First-principles data

| Compound | Symmetry | System | Theory | Remark | Result |
|---|---|---|---|---|---|
| TiWS3Se | P3m1, trigonal | in the NbWS3Se lattice | HSE06+D3(BJ) | - | density of states within about 0.4 eV of the Fermi level 0.147 states/eV per atom |
| FePtO4 | Imm2, orthorhombic | - | GAM | - | density of states within about 0.4 eV of the Fermi level 0.659 states/eV per atom; largest spin moment on one atom 3.809 μB |
| Nb5B6 | Cmmm | +1.5% uniaxial strain along [010] | mBEEF | - | density of states within about 0.4 eV of the Fermi level 0.289 states/eV per atom |
| VMoS3Se | P3m1 | - | r²SCAN+D3(BJ) | - | density of states within about 0.4 eV of the Fermi level 0.184 states/eV per atom; spin polarisation near the Fermi level -43.27 %; largest spin moment on one atom 1.020 μB |
| FePt2 | I41/amd | no spin | HSE12s | doubtful: the run may have ended in a false, metastable or unconverged electronic or spin state | density of states within about 0.4 eV of the Fermi level 0.399 states/eV per atom; energy relative to the ferromagnetic start 3896 meV per Fe atom |
| Ti2TaNbCo4Al4 | Cm, monoclinic | (001) in-plane biaxial strain of +3% | mBEEF | - | density of states within about 0.4 eV of the Fermi level 0.754 states/eV per atom |
| Ta6VCrMn8 | I4/mmm | - | r²SCAN | - | density of states within about 0.4 eV of the Fermi level 0.488 states/eV per atom; shear modulus (Hill average) 123.5 GPa; Young's modulus (Hill average) 319.0 GPa; elastic constant C11 408.0 GPa; elastic constant C12 214.1 GPa; elastic constant C13 138.4 GPa |
| HfTi2MoC2N2 | C2, monoclinic | ordered variant in Imm2 | r²SCAN | - | density of states within about 0.4 eV of the Fermi level 0.345 states/eV per atom |
| K2VBr6 | Fm-3m, cubic | spin-unpolarized | optB88-vdW | - | density of states within about 0.4 eV of the Fermi level 0.815 states/eV per atom |
| PdHgIn4 | R-3m, rhombohedral | - | r²SCAN | - | density of states within about 0.4 eV of the Fermi level 0.341 states/eV per atom; energy relative to the P4/mmm order 0.169 meV/atom |
| Co5GaC2 | Immm, orthorhombic | - | r²SCAN | doubtful: it relaxed to a cell whose proportions differ from the given one's by over 8% | density of states within about 0.4 eV of the Fermi level 0.600 states/eV per atom; largest spin moment on one atom 1.774 μB |
| Mg4BC | P-3m1 | P-3m1 order with 0% unlike pairs | HSE | - | density of states within about 0.4 eV of the Fermi level 0.210 states/eV per atom |